First-principles data

* gaseous Ti(O)H2, name: dihydridooxotitanium: B2GP-PLYP-D3(BJ)//ωB97X-D3(BJ) (remark: this method's mean absolute error is over its lab check's limit) EA (adiabatic) 1.54 eV